| formula | space group | theory | remark | density of states N(E) averaged over approximately E_F ± 0.4 eV [states/eV per atom] |
|---|---|---|---|---|
| ZrTa2NbN4 | P-6m2 | HISS | - | 0.191 |
| ZrClBr2 | #63 | SCAN+rVV10 | doubtful: the cell's symmetry or starting geometry may have kept it from a lower structure | 0.529 |